Computed values

LDA on r2SCAN+rVV10 geometries run on free-standing Hf0.5Zr0.5O2 slab (parent phase: polar orthorhombic Pca21, orientation: (001), cation layers: 6), polar axis c, Hf and Zr in alternate planes, 1×2 cell, with 2 × (OH⁻ added on the positive face and H⁺ added on the negative face), doped with 1 Ta for Hf and 1 N for O per 53 Å² cell, dopants in the outermost cation layer at the polarization's negative face (remark: the same calculation in r2SCAN+rVV10 missed its lab check) finished: segregation energy from the film center, negative if favorable = -0.946 eV per Ta